DFT results

Task: estimate the r2SCAN+rVV10 with HSE06 band edges result for P4/nmm BiOBr(001) on P42/mnm TiO2(110), fit 2.
Answer: hole barrier from BiOBr into TiO2 0.286 eV and electron barrier from TiO2 into BiOBr -0.294 eV

Q: What does r2SCAN+rVV10 give for the 2D heterostructure MoSi2N4/MoSSe?
A: The interlayer adhesion energy is 19.0 meV Å⁻², the interlayer distance is 3.38 Å and the interface dipole potential step is -0.151 eV.

Task: estimate the r2SCAN+rVV10 with HSE06 band edges result for the InP(111)B/Sb2Te2Se(0001) heterojunction.
Answer: hole barrier from InP into Sb2Te2Se 0.00560 eV and electron barrier from Sb2Te2Se into InP 1.18 eV

Task: estimate the r2SCAN+rVV10 with HSE06 band edges result for I41/amd HfSiO4(101) on R-3m CsICl2(11-20).
Answer: hole barrier from HfSiO4 into CsICl2 -0.213 eV and electron barrier from CsICl2 into HfSiO4 3.87 eV